Compound, Symmetry, Theory, Remark, Result
Zr6In5Sn, Immm, r2SCAN, -, interband contribution to ε2 at 3 eV 16; interband contribution to ε2 at 5 eV 12
La2AuGe, P2_1/m, r2SCAN, -, number of electrons in occupied 5d states per La atom 2.1; centroid of the occupied La 5d PDOS (EF = 0) -2.17 eV; number of electrons in occupied 4f states per La atom 0.2; centroid of the occupied La 4f PDOS (EF = 0) -1.77 eV; number of electrons in occupied 5d states per Au atom 9.5; centroid of the occupied Au 5d PDOS (EF = 0) -5.08 eV
CaPd2Zn2, I4/mmm, r2SCAN, -, spectral extent of optical hyperbolicity 0.00 eV; mean interband ε″ (800–2500 nm) 45
URu2Si2, I4/mmm, r2SCAN, -, distance between the nearest ruthenium and silicon atoms 2.38 Å; distance between the nearest uranium and ruthenium atoms 3.17 Å
Ba2Au4Ge5, Fmmm, r2SCAN, -, "plasma energy 3.71 eV; vF,rms 4.72 ×10⁵ m/s; ρ0 × λ 20.5 ×10⁻¹⁶ Ω m²; lowest plasma frequency ωp 3.09 eV; largest principal plasma frequency 4.20 eV; figure of merit ρλ along the optimal transport axis 16.1 ×10⁻¹⁶ Ω m²"
TaNbRh2Sn2, Pm, HSE06, -, calculated E_gap 1.47 eV
Pd5AlSn, P4/mmm, r2SCAN, -, interband contribution to ε2 at 0.5 eV 20; interband contribution to ε2 at 0.75 eV 28; interband contribution to ε2 at 1 eV 51; interband contribution to ε2 at 1.25 eV 40; interband contribution to ε2 at 1.5 eV 24; interband contribution to ε2 at 2 eV 15
Li2SmHoTe4, P2/m, HSE06, 4f levels left out, calculated E_gap 1.45 eV
RaCa6O(PO4)4, R-3m, HSE06, -, calculated E_gap 6.04 eV
Nb2Te4O13, P-1, r2SCAN, -, formation energy from the elements -1.75 eV atom⁻¹
ScNiSn, P-62m, r2SCAN, -, number of electrons in occupied 3d states per Sc atom 1.9; centroid of the occupied Sc 3d PDOS (EF = 0) -2.17 eV; number of electrons in occupied 3d states per Ni atom 8.9; centroid of the occupied Ni 3d PDOS (EF = 0) -2.09 eV; number of electrons in occupied 5s states per Sn atom 1.4; centroid of the occupied Sn 5s PDOS (EF = 0) -8.20 eV
Li4CrO5, C2/c, HSE06, -, calculated smallest valence-to-conduction band separation at the same k-point 2.63 eV; calculated electronic band gap Eg with SOC included 2.56 eV